Calculations on an O atom (bonded to 2 Si at 1.65 Å with an angle of 116°; bonded to the added Si; 1.6 Å into the amorphous SiO2 from the interface) at Si on C's site (charge 0; 0.2 Å into the amorphous SiO2 from the interface) in a stack of SiO2/4H-SiC(1-100) with PBEsol ΔSCF on HSE06 geometries (remark: atoms' shifts narrowly missed their lab check; one small model of the interface) yield an E_B − ⟨E_B⟩ for O 1s (average taken inside the amorphous SiO2 without the defect) of -0.90 eV, an O 1s initial-state shift with respect to the average binding energy in the interior of the amorphous SiO2 without the defect of 0.03 eV and a total minus initial-state O 1s BE shift, both measured from the mean line inside the amorphous SiO2 with the defect absent of -0.93 eV. Calculations on an O atom (neighbours Ga at 1.89 Å (which has 5 O), Ga at 1.90 Å (4 O), Zn at 2.02 Å (4 O), Zn at 2.09 Å (4 O); 3.89 Å from the defect) at an O vacancy (charge +2; the missing O was bonded to 2 Ga and 2 Zn; nearest metals Ga at 2.1 Å, Ga at 2.3 Å, Zn at 2.4 Å, Zn at 2.7 Å and Ga at 3.6 Å) in amorphous Ga-Zn oxide (Ga:Zn = 2:1) with LAK ΔSCF on r2SCAN geometries (remark: not checked against measurements; a learned potential made the glass; without the cell's charged background, about 0.2 eV higher per unit of positive charge) yield an oxygen 1s core-level binding energy minus its mean value in the film without defects of 0.09 eV.